DFT results

Q: What does rev-vdW-DF2//r2SCAN+rVV10 give for the reaction Al* + 3 F* + 3 SiCl4(g) → Al vacancy + AlCl3(g) + 3 SiFCl3(g) at a top Al atom (originally bonded to 6 F) on α-AlF<sub>3</sub>(01-12) at its sixfold-coordinated site (surface unit cell of 1.92 nm²) (remark: r2SCAN+rVV10 missed its lab check on which materials etch)?
A: The overall reaction energy, normalised to the number of atoms removed is 4.10 eV.